Computed values

We ran HSE06-D3(BJ)//r2SCAN+rVV10 on the reaction Zr-O-H* + LaCp3 → Zr-O-La(C5H5)2* + CpH (next cycle's ligand exchange; following O-H* + ZrCl4 → O-ZrCl3* + HCl and then O-ZrCl3* + H2O → O-ZrCl2(OH)* + HCl and then O-ZrCl2(OH)* + H2O → O-ZrCl(OH)2* + HCl and then O-ZrCl(OH)2* + H2O → O-Zr(OH)3* + HCl; the grafted Zr is bonded to one O and one OH of the surface) on α-cristobalite SiO2(101) with 4.9 single silanols per nm² (1.63 nm² cell) (remark: not checked against measurements) and found that its initial-state adsorption energy ΔE$_{ads}$ (negative if energetically favourable) is -1.54 eV, its E$_{rxn}$ (non-interacting reactants to non-interacting products) is -0.67 eV, its net energy change from isolated reactants to isolated products at the most favorable site examined is -0.94 eV, its net energy change for adsorption plus surface reaction, starting from separated reactants and excluding product desorption is -1.41 eV and its desorption energy E$_{des}$ of the gaseous product is 0.74 eV.

When the reaction GeH2(g) + Cl* → GeH2Cl* (insertion in a surface bond) at a surface Si atom on Si(111) with chlorine termination (1.15 nm² cell) is calculated with HSE06-D3(BJ)//r2SCAN+rVV10 with a ωB97M-V cluster correction (remark: not checked against measurements), the initial-state adsorption energy ΔE$_{ads}$ (negative if energetically favourable) is -0.29 eV and the ΔE from reactants at infinite separation to product is -1.58 eV.